formula & space group & case & functional & remark & result \\
\hline
Y2ZnMnO6 & C2/m & neutral O interstitial (O_{i}), 40-site supercell & HSE06 hybrid DFT & - & calculated widest band gap in the vicinity of the Fermi level 2.174 eV; calculated occupied-unoccupied gap 2.174 eV; total magnetic moment per cell 14 Bohr magnetons; maximum local spin moment 2.725 Bohr magnetons \\
ThCrS3 & Pnma & (100) facet, 7.1 Å slab & HSE06 hybrid DFT & not the ground state & maximum local spin moment 3.395 Bohr magnetons \\